Cu2GaBS4 in I-4 by DFT-r2SCAN → volume 16.2 Å3/atom
Ta₄N₅ in I4/m, No. 87 by DFT-r2SCAN → G 182 GPa, Young modulus 458 GPa
Zr₅Si₂Sb₂ in Cmce, No. 64 by DFT-r2SCAN → formation energy from the elements -0.93 eV per atom
ZnInGaO₄ (IGZO) in Imma, No. 74, (110) facet by DFT-r2SCAN → γ_surf 1.06 J/m2
La₃Si₂ in P4/mbm, No. 127 by DFT-r2SCAN → A({001})/A_total from the Wulff construction 4.4 %
Hf2GaC in P63/mmc, interstitial N by DFT-r2SCAN → Eb of one added N atom 0.65 eV, change in cell volume induced by one extra nitrogen atom 3.8 Å³, ΔM_tot of the cell on adding one N atom 0.00 μ_B
Ti₂AuAl in I4/mmm, No. 139 by DFT-r2SCAN → volumetric mass density 8.13 g/cm^3, formation energy ΔEcp relative to the most competing phases -26 meV/atom, atomization energy per atom 4.62 eV per atom, electronic density of states at the Fermi level N(EF) 0.52 per eV per atom
Mg2In2Te5 in P-3m1 by the study of doping limits (r2SCAN+rVV10, against HSE06's band edges) → n-type dopability limit below the conduction-band minimum (CBM) 0.23 eV, EF − EV at the p-type doping limit 0.45 eV, min(n-type doping limit below CBM, p-type doping limit above VBM) 0.23 eV
α-NbO2 in I41/a by r2SCAN+rVV10 → bulk modulus K 243 GPa [expt.: bulk modulus = 235 GPa]
CaY₁₅Pt₁₆P₁₆ in Fmm2, No. 42 by DFT-r2SCAN → formation energy from the elements -1.50 eV per atom
Ca3Au2Bi2 in Cmmm, neutral Bi vacancy by r2SCAN+rVV10 → vacancy-induced change in total magnetic moment 0.00 μ_B
La₄Bi₂S₉ in Pnma, No. 62 by DFT-HSE06 → computed minimum vertical gap between the valence and conduction bands 1.70 eV, computed electronic band gap Eg with SOC included 1.65 eV
Sc₃MgIr₄ in Im3̄m, No. 229 by DFT-r2SCAN → volumetric mass density 11.99 g/cm^3, formation energy ΔEcp relative to the most competing phases -1 meV/atom, atomization energy per atom 6.25 eV per atom, electronic density of states at the Fermi level N(EF) 0.32 per eV per atom
BaCaSb₃(301) surface in Pnna, No. 52 by r2SCAN+rVV10 → work function Φ 3.60 eV
CaCoSi₂O₆ pyroxene, neutral oxygen vacancy (VO), in the oxygen-rich limit by r2SCAN+U → E_form 5.90 eV
LiSc₄O₅ in I4/m, No. 87 by DFT-r2SCAN → volume 10.5 Å3/atom